Simulation summary

Task: estimate the r2SCAN result for a (001) slab of La17Sn6RuO36 in #1.
Answer: surface energy 0.56 J/m2

Task: estimate the r2SCAN+rVV10 result for a (221) slab of La5Pb2As in #55 (remark: perhaps lowered by a distortion).
Answer: surface energy 0.94 J/m2

Task: estimate the PBEsol result for a (110) slab of Re2Al in #139.
Answer: surface energy 2.94 J/m2

Q: What does r2SCAN give for a (114) slab of Ni3Pt4Al in #139 (ISPIN = 1)?
A: The surface energy is 1.88 J/m2.

Q: What does r2SCAN give for a (131) slab of Hf3Zr6N in #36?
A: The surface energy is 2.10 J/m2.

Task: estimate the r2SCAN result for a (011) slab of MnP-type FeAs.
Answer: surface energy 1.09 J/m2

Q: What does r2SCAN+rVV10 give for a (001) slab of Y5CuTe4 in #87?
A: The surface energy is 0.66 J/m2.

Q: What does r2SCAN+U+rVV10 give for a (221) slab of Rb2NaMoCl6 in #225?
A: The surface energy is 0.40 J/m2.

Task: estimate the r2SCAN result for a (210) slab of HgSc16Ge7Se32 in #215.
Answer: surface energy 0.54 J/m2

Q: What does r2SCAN+rVV10 give for a (40-1) slab of Y2Bi2O in #12?
A: The surface energy is 0.81 J/m2.

Q: What does r2SCAN give for a (0001) slab of PbY4N3 in #194?
A: The surface energy is 1.61 J/m2.

Task: estimate the r2SCAN+rVV10 result for a (100) slab of RbSb in #14.
Answer: surface energy 0.20 J/m2

Q: What does r2SCAN give for a (0001) slab of Hf5Pb3B in #193?
A: The surface energy is 1.53 J/m2.

Q: What does r2SCAN+rVV10 give for a (210) slab of ordered Hg0.2Cd0.8Te in #82?
A: The surface energy is 0.35 J/m2.

Task: estimate the r2SCAN result for a (211) slab of Ir7Pt in #225.
Answer: surface energy 2.78 J/m2

Q: What does r2SCAN give for a (010) slab of ScHfAlSi2 in #44?
A: The surface energy is 1.57 J/m2.

Q: What does r2SCAN+rVV10 give for the (101) surface of bismuthinite (Bi2S3) in Pnma?
A: The surface energy is 0.36 J/m2.

Q: What does r2SCAN give for a (011) slab of SiCCl3F3 in #14?
A: The surface energy is 0.03 J/m2.

Task: estimate the r2SCAN result for a (111) slab of Zr2N in #136.
Answer: surface energy 2.04 J/m2

Task: estimate the r2SCAN result for the (001) surface of Na2CuTaSe4 in C2/c.
Answer: surface energy 0.13 J/m2

Task: estimate the r2SCAN+rVV10 result for a (211) slab of CdIn2GeAs4 in #121.
Answer: surface energy 0.77 J/m2

Q: What does r2SCAN+rVV10 give for a (210) slab of NbNiSi in #62 (ISPIN = 1)?
A: The surface energy is 2.64 J/m2.

Q: What does r2SCAN give for a (210) slab of quaternary Heusler TiFeCoAl (ISPIN = 1)?
A: The surface energy is 3.27 J/m2.

Task: estimate the r2SCAN result for the (21-30) surface of HfZr4N in P63/mmc.
Answer: surface energy 1.92 J/m2

Q: What does r2SCAN+rVV10 give for a (310) slab of Na2HgSiTe4 in #121?
A: The surface energy is 0.37 J/m2.

Q: What does r2SCAN give for the (001) surface of ZrPd in Cmcm?
A: The surface energy is 1.84 J/m2.

Task: estimate the r2SCAN+rVV10 result for a (301) slab of Rb2Pb2Te3 in #199 (remark: perhaps lowered by a distortion).
Answer: surface energy 0.33 J/m2

Task: estimate the r2SCAN result for the (321) surface of Ba4Bi3MgO12 in Im-3m.
Answer: surface energy 0.90 J/m2

Task: estimate the r2SCAN result for the (212) surface of Cu16Zn8Ge7SiS32 in P-42m (remark: may be polar).
Answer: surface energy 0.62 J/m2

Task: estimate the r2SCAN result for a (113) slab of Ni6GaSi in #123.
Answer: surface energy 2.16 J/m2

Task: estimate the r2SCAN result for a (01-12) slab of La2SbH3 in #164.
Answer: surface energy 0.66 J/m2

Q: What does r2SCAN give for a (001) slab of InGaSnO5 in #10?
A: The surface energy is 1.13 J/m2.